Relaxed structures from a DFT study of As on Se's site in free-standing monolayer 1T-HfSe2

They can include metastable forms and reference structures, such as a clean host or a free molecule. Learned potentials proposed many of the starting structures, and made any amorphous part.

A slab (AsHf36Se71, charge +2, net moment 1 μB), relaxed in r2SCAN+rVV10:
108
Lattice="22.5286 0 0 -11.2643 19.5103 0 0 0 19" pbc="T T F"
Se 3.805 4.364 7.841
Se 1.903 0.966 7.884
Se 5.665 1.086 7.912
Se -0.089 4.414 7.88
Se 18.611 4.436 7.883
Se -1.927 7.635 7.915
Se 1.897 7.614 7.906
Se 16.819 7.626 7.94
Se -3.779 10.852 7.928
Se 0.009 10.862 7.91
Se 3.779 10.85 7.949
Se 13.136 14.007 7.941
Se -5.634 14.065 7.931
Se -1.862 14.101 7.915
Se 1.905 14.109 7.935
Se 11.271 17.152 7.885
Se -7.493 17.278 7.921
Se -3.731 17.34 7.915
Se 0.029 17.358 7.937
Se 9.407 1.098 7.953
Se 13.171 1.103 7.978
Se 16.986 1.088 8.038
Se 7.499 4.336 7.973
Se 11.245 4.339 7.992
Se 14.975 4.351 7.993
Se 5.628 7.578 7.971
Se 9.364 7.574 7.999
Se 13.099 7.581 7.993
Se 7.503 10.821 7.991
Se 11.238 10.806 7.993
Se 14.984 10.82 7.952
Se 9.378 14.045 7.992
Se 5.664 14.108 7.976
Se 3.798 17.368 7.971
Se 7.557 17.42 8.038
Se 20.907 1.232 8.398
Hf 1.928 3.281 9.229
Hf 0.008 6.586 9.421
Hf -7.435 19.477 9.43
Hf 11.27 -0.002 9.509
Hf 15.014 0.01 9.531
Hf 5.644 3.233 9.511
Hf 9.382 3.247 9.542
Hf 20.412 3.641 9.485
Hf 3.748 6.523 9.509
Hf 18.672 6.665 9.493
Hf -1.872 9.807 9.46
Hf 1.876 9.788 9.477
Hf 5.626 9.755 9.54
Hf 16.866 9.8 9.511
Hf -3.733 13.02 9.473
Hf 0.013 13.03 9.476
Hf 3.756 13.013 9.507
Hf 15.043 12.959 9.513
Hf 13.23 16.09 9.495
Hf -5.585 16.238 9.465
Hf 5.638 16.249 9.53
Hf -1.85 16.258 9.478
Hf 1.894 16.268 9.501
Hf 11.483 19.11 9.487
Hf -3.727 19.492 9.484
Hf 13.113 3.26 9.558
Hf 16.825 3.284 9.566
Hf 7.493 6.493 9.556
Hf 11.234 6.5 9.568
Hf 14.963 6.521 9.561
Hf 9.368 9.73 9.567
Hf 13.113 9.74 9.557
Hf 7.503 12.979 9.556
Hf 11.251 12.951 9.561
Hf 9.379 16.183 9.566
Hf 7.48 19.494 9.701
As -0.323 1.983 10.491
Se 1.811 5.314 10.947
Se 3.63 2.165 10.951
Se -0.004 8.696 11.023
Se -1.863 11.943 11.037
Se 1.874 11.934 11.05
Se -3.729 15.175 11.04
Se 0.014 15.182 11.048
Se -5.611 18.409 11.03
Se 7.47 2.142 11.067
Se 11.244 2.151 11.097
Se 15.003 2.17 11.113
Se 18.753 2.281 11.112
Se 5.577 5.389 11.068
Se 9.355 5.399 11.114
Se 13.119 5.42 11.122
Se 16.882 5.48 11.083
Se -1.896 5.58 11.089
Se -3.756 8.735 11.068
Se 3.711 8.651 11.064
Se 7.475 8.655 11.113
Se 11.245 8.661 11.125
Se 15.016 8.693 11.096
Se -5.608 11.937 11.073
Se 5.607 11.914 11.095
Se 9.375 11.904 11.121
Se 13.158 11.91 11.096
Se -7.456 15.141 11.071
Se 11.308 15.133 11.084
Se 3.763 15.185 11.073
Se 7.503 15.159 11.112
Se -9.259 18.331 11.093
Se -1.868 18.418 11.054
Se 1.891 18.428 11.074
Se 9.473 18.352 11.112
Se 5.625 18.423 11.159

A slab (AsHf36Se71, charge +2, net moment 3 μB), relaxed in r2SCAN+rVV10:
108
Lattice="22.5286 0 0 -11.2643 19.5103 0 0 0 19" pbc="T T F"
Se 1.879 1.083 7.919
Se 5.642 1.091 7.926
Se 9.391 1.094 7.939
Se 13.141 1.094 7.939
Se 16.89 1.091 7.927
Se 20.653 1.084 7.92
Se 0.001 4.335 7.92
Se 3.809 4.366 7.909
Se 18.724 4.365 7.91
Se -1.886 7.589 7.926
Se 1.889 7.59 7.926
Se -3.764 10.835 7.938
Se 0.002 10.837 7.924
Se 3.767 10.836 7.938
Se -5.639 14.083 7.938
Se -1.879 14.089 7.925
Se 1.882 14.089 7.926
Se 5.642 14.083 7.939
Se -7.51 17.332 7.926
Se -3.754 17.343 7.925
Se 0.002 17.346 7.926
Se 3.758 17.343 7.925
Se 7.514 17.332 7.927
Se 11.266 17.281 7.909
Se 7.524 4.347 7.951
Se 11.266 4.345 7.957
Se 15.008 4.347 7.951
Se 5.651 7.593 7.951
Se 9.393 7.59 7.968
Se 13.138 7.59 7.968
Se 16.881 7.592 7.95
Se 7.52 10.834 7.958
Se 11.266 10.834 7.968
Se 15.012 10.834 7.957
Se 9.392 14.073 7.951
Se 13.14 14.073 7.951
Hf 1.941 3.287 9.421
Hf 20.591 3.286 9.425
Hf 11.267 19.439 9.42
Hf 5.658 3.252 9.502
Hf 9.395 3.252 9.513
Hf 13.136 3.252 9.513
Hf 16.873 3.252 9.502
Hf -3.766 6.524 9.501
Hf 0.002 6.525 9.474
Hf 3.769 6.525 9.502
Hf 7.52 6.509 9.528
Hf 11.266 6.506 9.531
Hf 15.011 6.509 9.528
Hf -5.634 9.76 9.512
Hf -1.875 9.765 9.484
Hf 1.878 9.765 9.484
Hf 5.638 9.761 9.513
Hf 9.391 9.754 9.532
Hf 13.141 9.754 9.531
Hf -7.504 13.001 9.513
Hf -3.75 13.008 9.49
Hf 0.001 13.01 9.482
Hf 3.753 13.008 9.491
Hf 7.508 13.001 9.513
Hf 11.266 12.997 9.528
Hf -9.372 16.237 9.502
Hf 9.376 16.237 9.502
Hf -5.621 16.253 9.484
Hf -1.872 16.256 9.482
Hf 1.875 16.256 9.483
Hf 5.624 16.253 9.485
Hf -7.488 19.499 9.473
Hf -3.743 19.504 9.485
Hf 0.002 19.506 9.491
Hf 3.748 19.504 9.486
Hf 7.492 19.499 9.475
As 0.003 2.167 10.907
Se 3.747 2.166 11.029
Se 18.783 2.166 11.031
Se -1.87 5.413 11.03
Se 1.873 5.412 11.029
Se 0.002 8.67 11.044
Se -1.871 11.924 11.046
Se 1.874 11.924 11.046
Se -3.749 15.177 11.046
Se 0.002 15.174 11.043
Se 3.753 15.177 11.047
Se -9.388 18.435 11.029
Se -5.631 18.427 11.044
Se -1.877 18.421 11.047
Se 1.88 18.421 11.047
Se 5.635 18.426 11.045
Se 9.392 18.435 11.029
Se 7.509 2.156 11.061
Se 11.266 2.156 11.066
Se 15.023 2.157 11.061
Se 5.628 5.416 11.064
Se 9.388 5.412 11.082
Se 13.144 5.412 11.082
Se 16.904 5.416 11.064
Se -3.742 8.674 11.06
Se 3.746 8.674 11.061
Se 7.504 8.674 11.082
Se 11.266 8.671 11.091
Se 15.028 8.674 11.082
Se -5.62 11.928 11.065
Se 5.624 11.928 11.066
Se 9.382 11.927 11.082
Se 13.15 11.927 11.082
Se -7.499 15.182 11.061
Se 7.503 15.182 11.061
Se 11.266 15.181 11.064

A slab (AsHf36Se71, net moment 1 μB), relaxed in r2SCAN+rVV10:
108
Lattice="22.5286 0 0 -11.2643 19.5103 0 0 0 19" pbc="T T F"
Se 1.886 1.079 7.94
Se 5.627 1.078 7.92
Se 9.383 1.078 7.91
Se 13.142 1.078 7.91
Se 16.899 1.078 7.918
Se 20.641 1.078 7.939
Se 0 4.345 7.94
Se 3.729 4.321 7.928
Se 7.502 4.33 7.906
Se 11.262 4.33 7.902
Se 15.022 4.331 7.905
Se 18.796 4.322 7.926
Se -1.872 7.586 7.919
Se 1.87 7.586 7.92
Se 5.623 7.584 7.906
Se 9.382 7.585 7.896
Se 13.142 7.586 7.896
Se 16.901 7.585 7.905
Se -3.751 10.839 7.911
Se -0.002 10.838 7.919
Se 3.748 10.839 7.911
Se 7.503 10.84 7.902
Se 11.262 10.841 7.897
Se 15.022 10.841 7.903
Se -5.63 14.094 7.912
Se -1.878 14.09 7.916
Se 1.875 14.09 7.915
Se 5.628 14.094 7.91
Se 9.385 14.097 7.906
Se 13.142 14.097 7.907
Se -7.508 17.348 7.921
Se -3.757 17.342 7.919
Se -0.002 17.34 7.915
Se 3.754 17.342 7.917
Se 7.506 17.347 7.919
Se 11.263 17.369 7.928
Hf 11.263 6.5 9.45
Hf 13.143 9.756 9.45
Hf 3.74 0.007 9.492
Hf 7.501 0.004 9.478
Hf 11.263 0.002 9.47
Hf 15.024 0.004 9.476
Hf 18.785 0.007 9.489
Hf 9.376 3.25 9.46
Hf 5.599 3.251 9.465
Hf 13.149 3.25 9.46
Hf 16.926 3.252 9.463
Hf -0.001 6.488 9.491
Hf 3.738 6.476 9.465
Hf 7.501 6.498 9.455
Hf 15.025 6.499 9.453
Hf 18.788 6.475 9.463
Hf -5.628 9.747 9.461
Hf -1.88 9.746 9.478
Hf 1.876 9.747 9.477
Hf 5.625 9.747 9.461
Hf 9.384 9.755 9.451
Hf -7.515 13.015 9.462
Hf -3.759 13.005 9.472
Hf -0.002 13.003 9.474
Hf 3.755 13.005 9.47
Hf 7.512 13.014 9.461
Hf 11.263 13.014 9.455
Hf -9.404 16.285 9.465
Hf -5.642 16.262 9.479
Hf -1.882 16.259 9.474
Hf 1.878 16.259 9.473
Hf 5.638 16.262 9.477
Hf 9.401 16.284 9.464
Hf -0.002 0.071 9.556
Hf -1.818 3.216 9.555
Hf 1.814 3.215 9.556
Se 7.512 2.173 11.023
Se 11.263 2.172 11.018
Se 15.014 2.173 11.022
Se 5.634 5.421 11.023
Se 9.386 5.422 11.012
Se 13.139 5.422 11.011
Se 16.891 5.421 11.022
Se -3.763 8.671 11.023
Se -0.001 8.681 11.037
Se 3.759 8.671 11.023
Se 7.511 8.67 11.012
Se 11.262 8.67 11.007
Se 15.013 8.669 11.012
Se -5.638 11.92 11.02
Se -1.881 11.924 11.03
Se 1.878 11.925 11.029
Se 5.634 11.92 11.019
Se 9.387 11.919 11.013
Se 13.137 11.919 11.013
Se -7.514 15.168 11.024
Se -3.755 15.171 11.03
Se -0.001 15.174 11.029
Se 3.752 15.171 11.029
Se 7.51 15.168 11.023
Se 11.262 15.17 11.023
Se -5.624 18.421 11.038
Se -1.876 18.427 11.029
Se 1.873 18.427 11.028
Se 5.621 18.421 11.036
As -0.002 2.168 11.104
Se 3.779 2.16 11.058
Se 18.746 2.16 11.056
Se -1.886 5.445 11.056
Se 1.881 5.444 11.058
Se -9.369 18.407 11.057
Se 9.366 18.409 11.057

A slab (AsHf36Se71, charge +1), relaxed in r2SCAN+rVV10:
108
Lattice="22.5286 0 0 -11.2643 19.5103 0 0 0 19" pbc="T T F"
Se 3.75 4.332 7.802
Se 1.904 0.921 7.868
Se 5.664 1.064 7.877
Se 9.415 1.084 7.92
Se 7.495 4.327 7.908
Se 11.254 4.333 7.948
Se -0.129 4.437 7.87
Se 18.645 4.416 7.945
Se -1.939 7.635 7.921
Se 1.876 7.623 7.874
Se 5.617 7.579 7.906
Se 9.372 7.579 7.936
Se 16.838 7.62 7.942
Se 7.502 10.832 7.946
Se 14.994 10.826 7.939
Se -3.777 10.854 7.923
Se 0.005 10.866 7.9
Se 3.769 10.864 7.916
Se 13.14 14.025 7.943
Se -5.631 14.065 7.925
Se -1.859 14.102 7.909
Se 1.906 14.115 7.928
Se 11.27 17.19 7.944
Se -7.498 17.265 7.925
Se -3.729 17.334 7.904
Se 0.034 17.356 7.93
Se 13.19 1.092 7.968
Se 14.998 4.344 7.991
Se 13.118 7.584 7.961
Se 11.249 10.821 7.961
Se 5.664 14.13 7.966
Se 9.384 14.069 7.991
Se 3.809 17.374 7.985
Se 17.019 1.078 8.086
Se 7.566 17.453 8.085
Se 20.925 1.243 8.505
Hf 1.844 3.232 9.241
Hf 5.608 3.238 9.433
Hf 3.731 6.49 9.431
Hf 0.011 6.577 9.411
Hf -7.44 19.483 9.413
Hf 11.271 0.006 9.494
Hf 15.024 0.02 9.55
Hf 9.375 3.249 9.485
Hf 13.124 3.261 9.527
Hf 7.479 6.486 9.47
Hf 11.229 6.496 9.508
Hf 14.965 6.514 9.543
Hf 18.678 6.659 9.512
Hf 5.624 9.748 9.483
Hf 9.362 9.729 9.508
Hf 13.112 9.739 9.529
Hf -1.865 9.806 9.455
Hf 1.883 9.779 9.458
Hf 16.867 9.799 9.503
Hf -3.73 13.021 9.466
Hf 0.02 13.031 9.469
Hf 3.763 13.01 9.492
Hf 7.509 12.99 9.526
Hf 11.245 12.957 9.544
Hf 15.042 12.961 9.505
Hf 13.227 16.099 9.514
Hf -5.582 16.244 9.459
Hf -1.846 16.263 9.471
Hf 1.904 16.274 9.498
Hf 5.652 16.253 9.55
Hf -3.73 19.503 9.463
Hf 16.853 3.279 9.602
Hf -2.07 3.639 9.575
Hf 9.39 16.212 9.601
Hf -11.022 19.153 9.571
Hf 7.498 19.504 9.8
As -0.284 2.004 10.602
Se 3.643 2.172 10.928
Se 1.825 5.32 10.926
Se 7.457 2.163 11.011
Se 5.578 5.389 10.998
Se 9.345 5.407 11.047
Se 3.723 8.629 11.008
Se 7.477 8.643 11.046
Se 0.007 8.707 11.01
Se -1.86 11.947 11.03
Se 1.883 11.931 11.033
Se -3.725 15.176 11.032
Se 0.015 15.182 11.04
Se -5.598 18.415 11.014
Se -1.866 18.426 11.036
Se 11.228 2.165 11.059
Se 14.971 2.179 11.116
Se 13.105 5.426 11.088
Se 16.873 5.496 11.097
Se -1.875 5.621 11.129
Se -3.756 8.748 11.069
Se 11.236 8.655 11.074
Se 15.009 8.695 11.076
Se -5.607 11.937 11.064
Se 5.611 11.893 11.057
Se 9.373 11.889 11.088
Se 13.156 11.902 11.077
Se -7.445 15.136 11.072
Se 7.496 15.128 11.116
Se 11.318 15.117 11.098
Se 3.761 15.177 11.07
Se -9.213 18.33 11.129
Se 1.883 18.43 11.072
Se 18.718 2.299 11.176
Se 9.473 18.313 11.175
Se 5.609 18.413 11.198

A slab (AsHf36Se71, charge +1), relaxed in r2SCAN+rVV10:
108
Lattice="22.5286 0 0 -11.2643 19.5103 0 0 0 19" pbc="T T F"
Se 20.56 1.133 7.749
Se 1.992 1.178 7.809
Se 11.226 17.269 7.812
Se 16.855 1.114 7.948
Se 18.693 4.389 7.891
Se 9.357 13.962 7.948
Se 13.126 14.025 7.942
Se -5.609 14.069 7.946
Se -7.462 17.33 7.864
Se 5.692 1.129 7.985
Se 9.412 1.11 8.034
Se 13.145 1.092 8.026
Se 0.018 4.336 7.991
Se 14.921 4.385 7.968
Se -1.866 7.595 7.996
Se 13.076 7.607 8.032
Se 16.862 7.607 7.975
Se -3.744 10.832 7.994
Se 0.027 10.832 8.048
Se 14.994 10.815 7.994
Se -1.842 14.085 8.008
Se -3.709 17.35 7.97
Se 0.035 17.351 8.028
Se 3.781 17.353 8.037
Se 7.548 17.393 8.029
Se 3.75 4.343 8.084
Se 7.482 4.358 8.103
Se 11.215 4.356 8.059
Se 1.904 7.571 8.099
Se 5.601 7.567 8.15
Se 9.337 7.591 8.118
Se 3.769 10.823 8.116
Se 7.483 10.82 8.124
Se 11.216 10.82 8.06
Se 1.905 14.091 8.055
Se 5.648 14.079 8.083
Hf 0.053 0.047 9.081
Hf 9.414 16.057 9.322
Hf 20.595 3.276 9.392
Hf -9.356 16.271 9.405
Hf -7.476 19.474 9.447
Hf 18.767 0.118 9.469
Hf 1.905 3.221 9.521
Hf 16.869 3.296 9.456
Hf 18.737 6.527 9.514
Hf -5.641 9.771 9.544
Hf -7.494 13.018 9.5
Hf -3.741 13.002 9.54
Hf -5.604 16.244 9.475
Hf -3.743 19.5 9.548
Hf 11.264 0.006 9.592
Hf 15.008 0.031 9.588
Hf 5.65 3.223 9.648
Hf 9.393 3.249 9.631
Hf 13.134 3.268 9.585
Hf -0.036 6.494 9.58
Hf 11.241 6.506 9.637
Hf 14.997 6.512 9.55
Hf 13.148 9.734 9.592
Hf -1.884 9.753 9.57
Hf 1.857 9.751 9.64
Hf 0.004 13.009 9.599
Hf 3.744 13.02 9.632
Hf 11.319 12.953 9.594
Hf -1.856 16.258 9.557
Hf 1.897 16.271 9.6
Hf 5.654 16.292 9.587
Hf 3.73 6.495 9.716
Hf 7.495 6.487 9.706
Hf 5.612 9.733 9.7
Hf 9.378 9.743 9.686
Hf 7.468 12.965 9.676
Se -9.424 18.443 10.864
Se 18.697 2.27 11.018
Se -7.526 15.203 11.016
Se 11.251 15.271 11.001
Se -5.655 18.405 11.048
As -0.323 1.857 11.106
Se 3.686 2.085 11.088
Se 15.028 2.203 11.103
Se -1.923 5.362 11.053
Se 13.152 5.428 11.148
Se 16.877 5.44 11.073
Se -3.773 8.66 11.102
Se 15.022 8.688 11.126
Se -5.638 11.939 11.087
Se -1.892 11.923 11.127
Se 13.171 11.96 11.13
Se -3.77 15.182 11.08
Se 0.006 15.186 11.14
Se 7.625 15.262 11.091
Se -1.877 18.417 11.125
Se 1.906 18.444 11.149
Se 5.733 18.491 11.094
Se 9.685 19.171 11.133
Se 7.498 2.12 11.17
Se 11.266 2.163 11.161
Se 1.788 5.292 11.16
Se 5.606 5.373 11.236
Se 9.392 5.402 11.218
Se -0.039 8.644 11.156
Se 3.714 8.657 11.247
Se 11.283 8.678 11.196
Se 1.867 11.933 11.183
Se 5.623 11.946 11.233
Se 9.416 11.955 11.185
Se 3.792 15.213 11.164
Se 7.499 8.671 11.251

A slab (AsHf36Se71, charge +1), relaxed in HSE06:
108
Lattice="22.623 0 0 -11.3115 19.5921 0 0 0 19" pbc="T T F"
Se 20.64 1.136 7.762
Se 1.995 1.184 7.809
Se 11.259 17.353 7.827
Se 18.766 4.409 7.877
Se 9.392 13.992 7.92
Se -5.635 14.13 7.931
Se 13.177 14.086 7.929
Se -7.501 17.403 7.859
Se 5.711 1.129 7.976
Se 9.451 1.108 8.024
Se 13.205 1.09 8.023
Se 16.934 1.111 7.958
Se 0.02 4.351 7.985
Se 11.261 4.368 8.044
Se 14.98 4.398 7.953
Se -1.873 7.628 7.979
Se 13.129 7.634 8.011
Se 16.93 7.641 7.954
Se -3.76 10.88 7.975
Se 0.027 10.88 8.035
Se 11.261 10.856 8.04
Se 15.054 10.862 7.973
Se -1.85 14.145 7.997
Se -3.727 17.421 7.961
Se 0.038 17.421 8.023
Se 3.803 17.425 8.043
Se 3.768 4.359 8.069
Se 7.513 4.371 8.088
Se 1.911 7.602 8.086
Se 5.622 7.594 8.135
Se 9.374 7.616 8.1
Se 3.783 10.869 8.105
Se 7.51 10.855 8.108
Se 5.668 14.14 8.08
Se 1.913 14.152 8.05
Se 7.587 17.476 8.053
Hf 0.054 0.06 9.106
Hf 9.448 16.082 9.298
Hf 16.934 3.315 9.448
Hf 20.676 3.298 9.385
Hf -9.401 16.336 9.401
Hf -7.509 19.555 9.444
Hf 18.85 0.136 9.499
Hf 1.924 3.239 9.511
Hf 15.058 6.539 9.531
Hf 18.813 6.557 9.495
Hf -5.666 9.811 9.523
Hf -7.527 13.07 9.484
Hf -3.759 13.057 9.527
Hf -5.631 16.311 9.467
Hf -1.865 16.324 9.55
Hf -3.759 19.579 9.538
Hf 11.312 0.003 9.586
Hf 15.073 0.031 9.595
Hf 5.675 3.234 9.636
Hf 9.432 3.259 9.619
Hf 13.187 3.279 9.575
Hf -0.038 6.522 9.568
Hf 11.287 6.528 9.621
Hf -1.895 9.795 9.554
Hf 1.862 9.791 9.628
Hf 13.203 9.769 9.572
Hf 11.368 12.991 9.576
Hf 0.003 13.063 9.591
Hf 3.757 13.072 9.627
Hf 1.907 16.338 9.601
Hf 5.682 16.358 9.597
Hf 3.745 6.521 9.703
Hf 7.525 6.509 9.691
Hf 5.631 9.766 9.687
Hf 9.415 9.774 9.671
Hf 7.491 13.001 9.663
Se -9.464 18.519 10.866
Se 18.768 2.303 11.022
Se -1.937 5.397 11.042
Se -7.561 15.262 11.007
Se 11.29 15.317 10.987
Se -5.679 18.48 11.041
As -0.338 1.903 11.13
Se 3.706 2.096 11.083
Se 15.087 2.218 11.1
Se 13.206 5.452 11.134
Se 16.945 5.47 11.059
Se -3.793 8.7 11.085
Se -0.042 8.682 11.144
Se 15.084 8.723 11.107
Se -5.665 11.987 11.071
Se -1.904 11.971 11.115
Se 13.226 12.002 11.114
Se -3.789 15.243 11.071
Se 0.003 15.247 11.136
Se 7.663 15.303 11.083
Se -1.887 18.492 11.118
Se 5.756 18.566 11.107
Se 7.529 2.128 11.16
Se 11.311 2.172 11.153
Se 1.796 5.317 11.15
Se 5.629 5.394 11.224
Se 9.43 5.422 11.204
Se 3.727 8.69 11.236
Se 7.53 8.701 11.238
Se 11.331 8.709 11.179
Se 1.872 11.978 11.176
Se 5.644 11.985 11.226
Se 9.455 11.994 11.17
Se 3.807 15.27 11.166
Se 1.909 18.52 11.151
Se 9.748 19.34 11.178

A slab (AsHf36Se71, net moment 1 μB), relaxed in HSE06:
108
Lattice="22.623 0 0 -11.3115 19.5921 0 0 0 19" pbc="T T F"
Se 1.89 1.085 7.92
Se 5.649 1.089 7.907
Se 9.423 1.089 7.906
Se 13.198 1.089 7.913
Se 16.966 1.089 7.923
Se 20.719 1.086 7.925
Se 3.748 4.348 7.912
Se 18.872 4.341 7.938
Se -0.008 4.37 7.925
Se 7.537 4.352 7.901
Se 11.315 4.352 7.909
Se 15.09 4.353 7.921
Se -1.887 7.618 7.924
Se 1.875 7.622 7.911
Se 5.653 7.622 7.899
Se 9.43 7.618 7.899
Se 13.205 7.616 7.911
Se 16.973 7.612 7.922
Se -3.771 10.882 7.915
Se -0.005 10.884 7.914
Se 3.764 10.887 7.904
Se 7.539 10.886 7.899
Se 11.316 10.885 7.901
Se 15.086 10.884 7.912
Se -5.659 14.152 7.909
Se -1.889 14.151 7.909
Se 1.881 14.152 7.909
Se 5.65 14.154 7.904
Se 9.424 14.152 7.901
Se 13.196 14.157 7.906
Se -7.546 17.42 7.91
Se -3.776 17.418 7.908
Se -0.003 17.417 7.908
Se 3.768 17.419 7.914
Se 7.532 17.422 7.912
Se 11.305 17.44 7.916
Hf 3.758 0.01 9.471
Hf 7.534 0.006 9.468
Hf 11.31 0.003 9.467
Hf 15.088 0.003 9.479
Hf 18.864 0.006 9.488
Hf -0.003 0.068 9.532
Hf -1.819 3.227 9.541
Hf 1.829 3.236 9.53
Hf 5.626 3.271 9.454
Hf 9.417 3.267 9.462
Hf 13.203 3.264 9.471
Hf 16.994 3.262 9.48
Hf -3.756 6.508 9.482
Hf 0.002 6.518 9.487
Hf 3.755 6.508 9.454
Hf 7.532 6.531 9.451
Hf 11.309 6.53 9.461
Hf 15.086 6.527 9.479
Hf -5.651 9.791 9.474
Hf -1.883 9.79 9.479
Hf 1.887 9.791 9.472
Hf 5.65 9.791 9.456
Hf 9.421 9.798 9.452
Hf 13.195 9.798 9.464
Hf -7.546 13.069 9.466
Hf -3.773 13.062 9.467
Hf 0 13.06 9.467
Hf 3.773 13.061 9.465
Hf 7.542 13.07 9.456
Hf 11.306 13.07 9.456
Hf -5.663 16.333 9.469
Hf -1.889 16.33 9.465
Hf 1.886 16.329 9.467
Hf 5.661 16.329 9.472
Hf 9.436 16.353 9.457
Hf 13.177 16.351 9.46
Se 3.787 2.169 11.044
Se 7.537 2.182 11.018
Se 11.307 2.178 11.023
Se 15.078 2.177 11.033
Se 5.658 5.445 11.016
Se 9.424 5.445 11.016
Se 13.194 5.442 11.028
Se 16.97 5.441 11.041
Se 1.897 5.468 11.045
Se -3.77 8.709 11.035
Se 0.004 8.718 11.036
Se 3.778 8.709 11.017
Se 7.544 8.707 11.012
Se 11.309 8.709 11.017
Se 15.081 8.71 11.029
Se -5.658 11.977 11.025
Se -1.887 11.979 11.028
Se 1.886 11.977 11.024
Se 5.658 11.972 11.015
Se 9.427 11.972 11.014
Se 13.194 11.976 11.019
Se -7.547 15.243 11.021
Se -3.773 15.24 11.023
Se -0.004 15.24 11.023
Se 3.767 15.236 11.024
Se 7.542 15.232 11.018
Se 11.31 15.238 11.019
Se -9.413 18.501 11.047
Se -5.652 18.503 11.026
Se -1.888 18.505 11.023
Se 1.878 18.502 11.027
Se 5.648 18.496 11.036
Se 9.41 18.482 11.046
As 0.013 2.173 11.101
Se 18.842 2.167 11.057
Se -1.878 5.452 11.059

A slab (AsHf36Se71, charge -1), relaxed in r2SCAN+rVV10:
108
Lattice="22.5286 0 0 -11.2643 19.5103 0 0 0 19" pbc="T T F"
Se 5.624 1.075 7.917
Se 9.384 1.075 7.901
Se 13.144 1.075 7.902
Se 16.903 1.075 7.919
Se 3.724 4.318 7.928
Se 7.503 4.328 7.893
Se 11.264 4.328 7.887
Se 15.026 4.328 7.893
Se 18.804 4.318 7.929
Se -1.867 7.586 7.917
Se 1.866 7.586 7.916
Se 5.622 7.585 7.893
Se 9.383 7.586 7.877
Se 13.145 7.585 7.877
Se 16.906 7.585 7.893
Se -3.747 10.841 7.901
Se 0 10.839 7.912
Se 3.746 10.841 7.901
Se 7.503 10.843 7.887
Se 11.264 10.843 7.878
Se 15.025 10.843 7.888
Se -5.627 14.097 7.902
Se -1.876 14.092 7.908
Se 1.876 14.092 7.908
Se 5.626 14.098 7.902
Se 9.384 14.1 7.894
Se 13.145 14.1 7.894
Se -3.756 17.343 7.914
Se 0 17.34 7.909
Se 3.756 17.343 7.914
Se -7.505 17.353 7.918
Se 7.505 17.353 7.919
Se 11.264 17.376 7.929
Se 1.881 1.081 7.956
Se 20.647 1.081 7.957
Se 0 4.34 7.956
Hf 9.375 3.25 9.446
Hf 13.15 3.25 9.447
Hf 7.501 6.498 9.434
Hf 11.265 6.5 9.429
Hf 15.027 6.499 9.435
Hf -5.627 9.748 9.446
Hf 5.627 9.749 9.446
Hf 9.384 9.757 9.43
Hf 13.144 9.758 9.429
Hf -7.514 13.017 9.448
Hf 7.514 13.018 9.447
Hf 11.264 13.018 9.436
Hf 3.738 0.01 9.496
Hf 7.501 0.006 9.472
Hf 11.264 0.003 9.462
Hf 15.028 0.006 9.473
Hf 18.79 0.011 9.498
Hf 5.595 3.252 9.453
Hf 16.929 3.254 9.454
Hf -3.738 6.472 9.454
Hf 0.001 6.486 9.495
Hf 3.74 6.474 9.453
Hf -1.879 9.745 9.471
Hf 1.879 9.745 9.471
Hf -3.759 13.005 9.462
Hf 0 13.003 9.465
Hf 3.758 13.006 9.462
Hf -5.643 16.263 9.473
Hf -1.882 16.26 9.466
Hf 1.88 16.26 9.467
Hf 5.642 16.263 9.474
Hf 9.406 16.292 9.455
Hf 13.12 16.29 9.455
Hf 0.001 0.083 9.582
Hf -1.811 3.214 9.582
Hf 1.808 3.214 9.581
Se 7.518 2.176 11.011
Se 11.264 2.175 11.005
Se 15.011 2.176 11.012
Se 5.64 5.425 11.01
Se 9.388 5.426 10.993
Se 13.139 5.426 10.993
Se 16.888 5.425 11.011
Se -3.766 8.675 11.011
Se 0 8.688 11.033
Se 3.765 8.674 11.011
Se 7.516 8.67 10.993
Se 11.264 8.671 10.984
Se 15.013 8.67 10.994
Se -5.638 11.919 11.005
Se -1.88 11.927 11.02
Se 1.88 11.927 11.02
Se 5.638 11.919 11.005
Se 9.391 11.918 10.994
Se 13.137 11.918 10.994
Se -7.512 15.163 11.013
Se -3.753 15.17 11.021
Se 0 15.175 11.02
Se 3.753 15.17 11.021
Se 7.512 15.163 11.013
Se 11.264 15.165 11.012
Se -5.618 18.418 11.034
Se -1.873 18.427 11.021
Se 1.872 18.427 11.021
Se 5.617 18.418 11.035
As 0 2.168 11.123
Se 3.793 2.161 11.06
Se 18.736 2.161 11.061
Se -1.89 5.457 11.06
Se 1.89 5.456 11.059
Se -9.362 18.398 11.061
Se 9.361 18.397 11.061
